First-principles data

Within r2SCAN meta-GGA, Sn<sub>2</sub>Ge<sub>3</sub>Si<sub>3</sub> (Pm, monoclinic) (+1.2% biaxial strain in the (001) plane) is found to have a distance from tin to the furthest atom in its first coordination sphere of 2.639 Å and a lattice strain perpendicular to the (001) planes of -0.492 %.
Experimentally, CsBr (Pm-3m) at ambient pressure has a band gap of 7.3 eV. Within GW (G0W0 from PBE), CsCl-type CsBr (Pm-3m, cubic) (at 1 GPa) is found to have a computed minimum direct energy gap of 6.676 eV.
GeSnC<sub>2</sub> (P-6m2, hexagonal) was studied in rev-vdW-DF2 (remark: without LO-TO splitting), where its highest-frequency Γ mode without LO–TO splitting equals 849 cm-1.
Within DFT (PBEsol), TaCd<sub>3</sub> (Pm-3m, cubic) is found to have a volume per atom of 18.7 Å³ per atom.
Within DFT (PBEsol), CdSnO<sub>3</sub> (R32, rhombohedral) (-1.6% biaxial strain in the (11-20) plane) is found to have a m<sub>e</sub>* of 0.15 mₑ.
Ca<sub>2</sub>ZnN<sub>2</sub> (I4/mmm, tetragonal) (+2.4% biaxial strain in the (001) plane, other dimensions held) was studied in PET-MAD-S 1.6 (machine-learned potential), where its strain energy equals 9.856 meV per atom and its mean biaxial stress (tension positive) equals 3.866 GPa.
Within PET-MAD-S 1.6 (machine-learned potential), Hf<sub>2</sub>Ti<sub>3</sub>N<sub>5</sub> (R-3m, rhombohedral) (+2% biaxial strain in the (0001) plane) is found to have a strain energy of 10.60 meV per atom and a mean biaxial stress (tension positive) of 8.006 GPa.
Within DFT (PBE), LuAg2In (Fm-3m) is found to have a volume per atom of 20.9 Å³ per atom.